DFT results

## m-hafnia, tantalum incorporated on the hafnium sublattice neighboring yttrium incorporated on the hafnium sublattice, charge state -1, total spin 1/2, approximate point group C1
DD-PBE0 on HSE06 geometries results
net unpaired spin on all hafnium atoms combined: 0.07 electrons
net unpaired spin on all oxygen atoms combined: 0.25 electrons
net unpaired spin on all tantalum atoms combined: 0.67 electrons
net unpaired spin on all yttrium atoms combined: 0.00 electrons

## SiO₂(101) surface in the α-cristobalite phase with a silanol number of 4.9 OH/nm² (single silanols), etch step (*O)2(*S)SiF + H(g) → (*O)2SiHF + *S• (H• breaking the Si-S back bond, from the Si side; S in place of one of the site's O neighbours), 1.63 nm² slab model
rev-vdW-DF2//r2SCAN+rVV10 results
remark: r2SCAN+rVV10 missed its lab check on barriers; a lower path may exist; semilocal DFT tends to lower or remove radicals' barriers
E_act (adsorbed reactants → TS): 0.22 eV
TS energy relative to isolated reactants: 0.14 eV
E_a,rev: 0.10 eV
overall forward barrier (maximum energy rise between any two states in reaction order): 0.22 eV